DFT results

Cu3ScTe4 (space group P-43m) by r²SCAN+rVV10 => heat of formation -0.4 eV atom⁻¹
barium cadmium fluoride BaCd2F6 (space group P-31m, #162) by r2SCAN => heat of formation -3.0 eV atom⁻¹
Sr-Pt-Zn compound Sr3Pt2Zn9 (space group Immm, #71) by r2SCAN => heat of formation -0.4 eV atom⁻¹
La4Cu3Ge (space group Pmm2) by r2SCAN => heat of formation -0.3 eV atom⁻¹
Zn-Al compound Zn3Al4 (space group P6/mmm, #191) by r2SCAN => heat of formation 0.1 eV atom⁻¹
potassium nickel iron chloride KNiFe2Cl8 (space group C2/m, #12) by r²SCAN+U+rVV10 => heat of formation -1.2 eV atom⁻¹
sodium praseodymium holmium sulfide Na2PrHoS4 (space group P2/m, #10) by r2SCAN => heat of formation -2.1 eV atom⁻¹
strontium iron molybdenum oxide Sr3Fe2MoO9 (space group C2/m, #12) by r²SCAN+U => heat of formation -2.5 eV atom⁻¹
Mg-Hf-Zn compound MgHfZn11 (space group C2/m, #12) by r2SCAN => heat of formation -0.1 eV atom⁻¹
Li6Hf2ZrN6 (space group P-31m) by r2SCAN => heat of formation -1.3 eV atom⁻¹
Mn-Rh-Pd-Al compound MnRhPdAl (space group I-4m2, #119) by r2SCAN => heat of formation -0.8 eV atom⁻¹
Ta-Fe-Pt compound Ta2FePt6 (space group C2/m, #12) by r2SCAN => heat of formation -0.6 eV atom⁻¹